Computed values

| Compound | Space group | Theory | E_f [eV per atom] |
|---|---|---|---|
| Gd2Ni7 | R-3m | r²SCAN | -0.31 |
| Nb3Mo3Al2 | R32 | r²SCAN | -0.26 |
| CaPt4Sn2 | P4_2/mnm | r²SCAN | -0.62 |
| Nb4Fe2N | Fd-3m | r²SCAN | -0.47 |
| SrLa2Te4 | Cmcm | r2SCAN+rVV10 | -1.85 |
| Y2Mo3Ge4 | P2_1/c | r²SCAN | -0.56 |
| Ca2NiN2 | C2/m | r²SCAN | -0.73 |
| Pt2NbGe | Pmma | r²SCAN | -0.57 |